First-principles data

Task: estimate the RPBE on rescaled PBEsol geometries result for the open [112̄] step on the (111) surface of Pt (Fm3̄m) (obtained from the unreconstructed stepped (243) surface with single-layer steps and 8.3 Å terraces) (remark: such dipoles came out smaller than the few measured ones).
Answer: dipole moment per step-edge period μ_step (positive for a work function decrease) 0.247 D

Task: estimate the LDA on rescaled PBEsol geometries result for the close-packed B-type step (triangular microfacet) on the (111) surface of Co (Fm3̄m) (obtained from the unreconstructed stepped (221) surface with single-layer steps and 7.1 Å terraces) (remark: such dipoles came out smaller than the few measured ones).
Answer: dipole moment per step-edge period μ_step (positive for a work function decrease) 0.194 D

Task: estimate the GGA-PBEsol result for the [11̄2]-oriented step edge on the (110) face of Ir (Fm3̄m) (obtained from the unreconstructed stepped (13 11 1̄) surface with single-layer steps and 13.3 Å terraces) (remark: rough, as it depends on the slab's thickness; such dipoles came out smaller than the few measured ones).
Answer: dipole moment per step-edge period μ_step (positive for a work function decrease) -0.008 D